First-principles data

Task: estimate the HSE result for the (10-10) surface plane of LuCuAl in P-62m, #189 (film thickness 18.1 Å).
Answer: workfunction 3.47 eV

Task: estimate the r²SCAN+D3(BJ) result for a freestanding sheet of TaPt$_2$S$_3$Se$_3$ in Cm, #8 (1 ML) (remark: doubtful).
Answer: workfunction 4.72 eV

Task: estimate the DFT-LDA result for the (11-20) surface plane of Ag$_3$Al in R-3m, #166 (film thickness 5.8 Å).
Answer: workfunction 4.45 eV

Q: What does GGA-PBEsol give for the (010) surface plane of ordered Hf$_{0.5}$Zr$_{0.5}$N in Pmmn, #59 (film thickness 4.5 Å)?
A: The workfunction is 2.83 eV.

Task: estimate the GGA-PBEsol result for the (100) surface plane of uranium borocarbide in Cmcm, #63 (film thickness 7.2 Å).
Answer: workfunction 3.41 eV

Q: What does r²SCAN give for the (11-20) surface of W4C3 in R-3m (6.0 Å film)?
A: The workfunction is 4.52 eV.

Q: What does r²SCAN give for a (001) slab of Ag$_8$Cu (film thickness ~11 Å, {311}-oriented with respect to the parent cubic axes, Au in place of the outermost Ag)?
A: The workfunction is 4.85 eV.

Q: What does HSE give for the (10-10) surface plane of Sc$_4$RhPd$_2$Ag in R-3m, #166 (film thickness 6.7 Å)?
A: The workfunction is 3.28 eV.

Q: What does mBEEF give for the (110) surface plane of AgCu$_2$ in I4/mmm, #139 (film thickness 5.7 Å)?
A: The workfunction is 4.52 eV.

Q: What does rMS-RPBEl give for the (11-20) surface plane of HfTaB$_4$ in P6/mmm, #191 (film thickness 4.7 Å)?
A: The workfunction is 4.53 eV.

Q: What does GGA-PBEsol give for the (111) surface plane of CaTl$_3$ in Pm-3m, #221 (film thickness 22.0 Å)?
A: The workfunction is 3.61 eV.

Task: estimate the HSE result for a P-on-S substitution (next to 2 Mo and 1 Ta) in a sheet of TaMoS$_2$Se$_2$ (1 of 12 replaced) (remark: doubtful).
Answer: workfunction 5.81 eV

Q: What does rev-vdW-DF2 give for a sheet of WVS4 in Cm (2 layers)?
A: The workfunction is 6.11 eV.

Q: What does DFT-LDA give for the (110) surface of Pb6S5 in C2/m (11.8 Å film)?
A: The workfunction is 3.62 eV.

Q: What does r²SCAN+SOC give for the (110) surface plane of MgScZr$_2$ in P4mm, #99 (film thickness 6.7 Å)?
A: The workfunction is 3.50 eV.

Task: estimate the HSE result for the (100) surface plane of LaVNiP$_2$ in I-4m2, #119 (film thickness 5.7 Å).
Answer: workfunction 3.87 eV